{"formula": "Pb5SSe2Te2", "sg": "R3m", "xc": "DFT-PBEsol", "min. optical phonon freq. at Γ (imag. as negative) [cm⁻¹]": 30.14, "κ_l,avg (300 K) [W/(m K)]": 1.110, "in-plane (⊥ c) lattice thermal conductivity at 300 K [W/(m K)]": 1.088, "c-axis phonon thermal conductivity κ_ph at T = 300 K [W/(m K)]": 1.153, "direction-averaged lattice contribution to the thermal conductivity at 300 K with every element isotopically pure [W/(m K)]": 1.111}